DFT results

Task: estimate the rigid-ion Morse (force field) result for MgO4Zn3 [No. 121] (-1.2% biaxial strain in the (001) plane).
Answer: mean atomic volume 12 Å³ per atom